DFT results

Compound; Symmetry; System; Theory; Remark; Formation energy with Fermi level at valence band top (charge +3) [eV]; Formation energy with Fermi level at valence band top (charge -1) [eV]
ferroelectric NbLiO3; R3c; Ti(Nb), optimal growth conditions for doping, Ti at -7.8 eV and Nb at -7.61 eV on a chemical-potential scale where the pure elements are 0; r²SCAN with HSE06 band edges; not checked against measurements; -1.82; 3.07